Simulation summary

According to r²SCAN, vacancy-mediated In diffusion on the Ti sublattice in TiN (path: the lowest for long-range travel) (remark: a rival form or path lies close; not checked against measurements) has a lowest principal value of the saddle's elastic dipole less the ground state's orientation average (positive if it expands the crystal) of 4.7 eV, a middle principal value of the saddle's elastic dipole less the ground state's orientation average (positive if it expands the crystal) of 6.5 eV and a highest principal value of the saddle's elastic dipole less the ground state's orientation average (positive if it expands the crystal) of 26.6 eV. At the r²SCAN level, layered hexagonal (held flat) AlN with Sc on 50% of the cation sites (clamped to the wurtzite phase's (0001) plane at +2% biaxial strain, one quasi-random Al24Sc24N48 cell) (remark: not checked against measurements) shows a lattice constant a of 3.444 Å and a lattice constant c of 4.410 Å. According to r2SCAN-D4//ωB97X-D3(BJ), the gas-phase dissociative ionization e⁻ + SnMe2(vinyl) → SnMe2 + C2H3⁺ + 2 e⁻ (remark: not checked against measurements) has a thermochemical threshold energy at 0 K of 10.72 eV. According to HSE, a Fe-on-Si substitution (Fe(Si)) in zinc-blende Ge₀.₅Si₀.₅ (No. 216) (remark: this method missed its lab check on levels) has a zero phonon line (electron capture at charge 0) of 0.60 eV, a relaxation energy (electron capture at charge 0) of 0.07 eV, an emission peak if radiative (electron capture at charge 0) of 0.52 eV and an emission width at 300 K (electron capture at charge 0) of 0.14 eV.